First-principles data

## KNa2POS3 (space group Cm, No. 8), P = 1 GPa
r2SCAN results
longest distance from P to its first shell of neighbours: 1.531 Å
change in volume: -3.826 %

## In4AlP4Sb (space group Imm2, No. 44)
HSE06 results
longest distance from P to its first shell of neighbours: 2.569 Å

## La6As3P (space group Cm), +0.5% uniaxial strain along [100]
r2SCAN results
longest distance from P to its first shell of neighbours: 3.049 Å

## InGaAl3P5 (space group Imm2, No. 44), -0.5% (001) biaxial strain
r2SCAN results
longest distance from P to its first shell of neighbours: 2.519 Å
strain normal to the (001) plane: 0.489 %

## In3Al2P2As3 (space group Imm2, No. 44)
HSE06 results
longest distance from P to its first shell of neighbours: 2.558 Å

## InAl2NP2 (space group Imm2), +1.5% biaxial strain in the (001) plane
r2SCAN results
longest distance from P to its first shell of neighbours: 2.540 Å
strain normal to the (001) plane: -1.719 %

## OsSi4P4 (space group P1, No. 1), +1.5% uniaxial deformation along [010]
r2SCAN results
longest distance from P to its first shell of neighbours: 2.475 Å
mean transverse strain: -0.329 %

## InGa3P2Sb2 (space group Pm, No. 6), -3% uniaxial deformation along [100]
r2SCAN results
longest distance from P to its first shell of neighbours: 2.515 Å
mean transverse strain: 0.523 %

## POFCl2 (space group P21/c), at 6 GPa
r2SCAN+D3(BJ) results
longest distance from P to its first shell of neighbours: 1.528 Å
change in volume: -22.62 %

## Cd2SnPbGe2P2As2 (space group P1, No. 1), +1.6% (100) biaxial strain
r2SCAN results
longest distance from P to its first shell of neighbours: 2.733 Å
strain normal to the (100) plane: -1.248 %

## Ga2Al2PAs3 (space group Fmm2, No. 42), +1.5% (001) biaxial strain
r2SCAN results
longest distance from P to its first shell of neighbours: 2.398 Å
strain normal to the (001) plane: -1.379 %

## WP2 (space group Cmc21), +2% biaxial strain in the (100) plane
r2SCAN results
longest distance from P to its first shell of neighbours: 2.187 Å
strain normal to the (100) plane: -1.146 %

## Rh3AsP (space group I212121, No. 24), +0.8% (100) biaxial strain
r2SCAN results
longest distance from P to its first shell of neighbours: 2.517 Å
strain normal to the (100) plane: -0.855 %

## YPSe4 (space group P-1), at 1.5 GPa
HSE06+D3 results
longest distance from P to its first shell of neighbours: 2.217 Å
change in volume: -7.713 %

## GaAl2BP4 (space group Pmm2, No. 25), P = 1.5 GPa
r2SCAN results
longest distance from P to its first shell of neighbours: 2.339 Å
change in volume: -1.449 %

## AlGaNP (space group P1, No. 1), +0.75% uniaxial deformation along [100]
r2SCAN results
longest distance from P to its first shell of neighbours: 2.357 Å
mean transverse strain: -0.187 %

## Ge4RuP4 (space group P1)
HSE06 results
longest distance from P to its first shell of neighbours: 2.396 Å

## Sr2Ru4Si2AsP (space group Amm2), -2% uniaxial strain along [010]
r2SCAN results
longest distance from P to its first shell of neighbours: 2.301 Å
mean transverse strain: 0.599 %

## Ga4NP2As (space group Cm, No. 8), -1.2% (001) biaxial strain
r2SCAN results
longest distance from P to its first shell of neighbours: 2.352 Å
strain normal to the (001) plane: 0.931 %

## Be2PN3 (space group Cmc21, No. 36)
r2SCAN results
longest distance from P to its first shell of neighbours: 1.701 Å

## KNa2P (space group Pmmn, No. 59), -0.75% (001) biaxial strain
HSE06 results
longest distance from P to its first shell of neighbours: 2.934 Å
strain normal to the (001) plane: 0.932 %

## Al3GaP2As2 (space group Amm2, No. 38), -0.8% uniaxial deformation along [100]
r2SCAN results
longest distance from P to its first shell of neighbours: 2.387 Å
mean transverse strain: 0.189 %

## black elemental phosphorus (space group Cmce, No. 64)
r2SCAN+D3(BJ) results
longest distance from P to its first shell of neighbours: 2.246 Å

## B3NP2 (space group Imm2, No. 44), +2.4% uniaxial deformation along [001]
r2SCAN results
longest distance from P to its first shell of neighbours: 1.975 Å
mean transverse strain: -0.410 %

## Al2PAs (space group Pmc21, No. 26), +0.5% uniaxial deformation along [100]
r2SCAN results
longest distance from P to its first shell of neighbours: 2.386 Å
mean transverse strain: -0.121 %

## GaAl3N2P2 (space group Pm, No. 6), +4.5% uniaxial deformation along [001]
r2SCAN results
longest distance from P to its first shell of neighbours: 2.435 Å
mean transverse strain: -1.083 %

## In3AlPAs3 (space group Pmm2), at 1 GPa
HSE06 results
longest distance from P to its first shell of neighbours: 2.560 Å
change in volume: -1.473 %

## GaAl3PAs3 (space group Cm, No. 8), -0.5% (010) biaxial strain
r2SCAN results
longest distance from P to its first shell of neighbours: 2.397 Å
strain normal to the (010) plane: 0.289 %

## 2-manganese tetraphosphide, +1% (010) biaxial strain
HSE06 results
longest distance from P to its first shell of neighbours: 2.335 Å
strain normal to the (010) plane: -0.276 %

## AlB2PAs2 (space group Imm2, No. 44), P = 15 GPa
r2SCAN results
longest distance from P to its first shell of neighbours: 1.919 Å
change in volume: -9.801 %